SrAg2Te2 (C2/c) was studied in DFT (r2SCAN), where its CBM effective mass equals 0.23 m_0. Within HLE17, monoclinic ordered Cd2Mn3Te0.5S1.5Se3 (Pm) (spins ferromagnetic) is found to have a magnetic moment of 1.50 μB/atom. Within HSE06+D3(BJ), C6H4S4 (P21/c) is found to have a calculated direct gap E_g,dir of 2.196 eV and a directionally averaged hole effective mass (harmonic mean) of 1.984 m_0. Within MACE-MPA-0+D3(BJ) (machine-learned potential), HfTiNi2Si2 (R3m) (-1.5% biaxial strain in the (0001) plane) is found to have a volume of 14.5 A^3/atom. Within RPA@r2SCAN, trigonal ordered NbS0.5Se0.5Te (P3m1) is found to have a formation energy per atom of -0.79 eV per atom. tetragonal CuSnF6 (I4/m) was studied in DFT-PBEsol, where its crystal density equals 4.104 g/cm^3, its average nearest-neighbour interatomic distance equals 1.936 angstrom, its lattice parameter a equals 5.404 angstrom, its lattice parameter c equals 8.209 angstrom and its average nearest-neighbor distance at the 6-coordinate Sn site equals 1.985 angstrom. Within DFT (r2SCAN), monoclinic MnAu6Ag2 (C2/m) (-2.4% biaxial strain in the (100) plane) is found to have a calculated band gap of 0.00 eV. Within rev-vdW-DF2, monoclinic NbPdTe4 (Cm) is found to have a volume of 25.8 A^3/atom. Within DFT (r2SCAN), Ag2AlGaTe4 (I-4) is found to have a formation energy per atom of -0.39 eV per atom. Cu2GeSeS2 (Cc) was studied in DFT-PBEsol, where its lattice parameter a equals 6.514 angstrom, its b equals 11.32 angstrom, its lattice parameter c equals 6.519 angstrom, its crystal density equals 5.012 g/cm^3, its average nearest-neighbour interatomic distance equals 2.263 angstrom and its angle between the a and c axes of the conventional cell equals 109.1 degrees. Within hybrid DFT (HSE06), tetragonal YSc2Pd3 (P4/mmm) is found to have a density of states within about 0.2 eV of the Fermi energy of 0.490 states/eV per atom. Within PET-OMat-S (machine-learned potential), hexagonal Pd2Ge (P63/mmc) is found to have a volume of 15.3 A^3/atom.